Calculated properties

Compound, Case, Theory, Remark, Result
amorphous SiO2 with a surface OH density of 4.1 nm⁻², "reaction O-H* + O-SnI3* → (O)2SnI2* + HI (later ligand exchange; following O-H* + SnI4 → O-SnI3* + HI; the grafted Sn is bonded to one O of the surface), 1.45 nm² surface cell", r2SCAN+rVV10, one patch of a glass that a learned potential made, "difference in surface-normal dipole per cell, reacted surface without any gaseous product minus the step's starting surface (positive towards the vacuum) 0.05 e Å"
H-terminated Si(110) (one H per surface Si atom), "etch step (*Si)(*SiH)SiBr2 + Br2(g) → (*SiH)SiBr3 + *SiBr (Br2 breaking the Si-Si back bond; once the site has reacted with 1 HBr), 1.25 nm² supercell", r2SCAN+rVV10, the group breaks off before the etchant binds, "transition-state shift in the cell's outward dipole moment, referenced to the surface before the step -0.17 e Å"